crystal, space group, system, functional, remark, surface energy [J m-2]
scandium titanium nitride (Sc₄TiN₄), I4/m, "(100) slab, 10.4 Å film", r2SCAN meta-GGA, -, 1.96
ZrTiO4, P-421m, "(100) surface, 4.7 Å film", LDA+U, -, 1.33
Ta2AuAl, P4mm, "(110) surface, 6.0 Å film", HSEsol, doubtful: it includes the strain energy of another functional's geometry, 2.25
Cr-Fe-Rh compound CrFe₂Rh₃, Cmmm, "(010) slab, 11.2 Å film", DFT (PBEsol), doubtful, 2.99
(010) Ag₃BrI₂ surface, Imm2, 13.5 Å film, r2SCAN meta-GGA, -, 0.10
(010) Al₂AsSb surface, Pmc2₁, 21.7 Å film, r2SCAN meta-GGA, -, 0.62
rubidium lithium cobalt chloride (Rb₂LiCoCl₆), P3̄m1, "(112̄0) slab, 6.8 Å film", DFT (PBEsol), -, 0.18
Mn4AlC2As, P-6m2, "(11-20) surface, 5.8 Å film", HISS, doubtful: it includes the strain energy of another functional's geometry, 1.29
cesium platinum oxide (Cs₄PtO₄), I4/m, "(100) slab, 8.5 Å film", TM, doubtful: it includes the strain energy of another functional's geometry, 0.44
Ta-Al compound Ta₃Al, Cmcm, "(001) slab, 9.3 Å film", HSE06 hybrid DFT, doubtful: it includes the strain energy of another functional's geometry, 2.51
(112̄0) LiLuSTe surface, P3m1, 6.1 Å film, HISS+SOC, doubtful: it includes the strain energy of another functional's geometry, 0.68
copper mercury tin sulfide (Cu₂HgSnS₄), Pmn2₁, "(010) slab, 13.4 Å film", r2SCAN+SOC, doubtful: it includes the strain energy of another functional's geometry, 0.53
La3ZnN, R-3c, "(11-20) surface, 7.0 Å film", r2SCAN meta-GGA, -, 0.88
Y-Pd-Cu compound Y₆PdCu₅, Cmmm, "(010) slab, 7.3 Å film", BEEF-vdW, doubtful: it includes the strain energy of another functional's geometry, 1.17
La-Pd-Pb compound LaPdPb, P6̄2m, "(101̄0) slab, 20.1 Å film", r2SCAN+rVV10, -, 1.23
(112̄0) In₂Ga₂AsSb₃ surface, P3m1, 6.6 Å film, r2SCAN+D3(BJ), -, 0.51
Co-Pt-Ni compound CoPt₄Ni, P4/mmm, "(110) slab, 7.7 Å film", DFT (PBEsol), -, 2.44
Mo-Ir compound MoIr₃, P6₃/mmc, "(101̄0) slab, 9.5 Å film", DFT (PBEsol), -, 3.21
magnesium nickel silicide (MgNi₂Si₂), I4/mmm, "(100) slab, 5.7 Å film", MACE-MPA-0 (machine-learned potential), -, 1.27
hafnium chromium nitride (Hf₂CrN₃), Immm, "(001) slab, 18.4 Å film", PET-OMat-S (machine-learned potential), -, 2.24
Ti-Ir compound Ti₃Ir, Immm, "(010) slab, 6.6 Å film", HSE06 hybrid DFT, doubtful: it includes the strain energy of another functional's geometry, 2.34
LaPdSn, P-62m, "(10-10) surface, 19.7 Å film", r2SCAN meta-GGA, -, 1.12
MgZr2In, I4/mmm, "(100) surface, 4.4 Å film", DFT (PBEsol), -, 1.49
yttrium zinc gallium germanide (Y₃ZnGa₃Ge₂), P6̄2m, "(101̄0) slab, 12.2 Å film", HISS, doubtful: it includes the strain energy of another functional's geometry, 1.02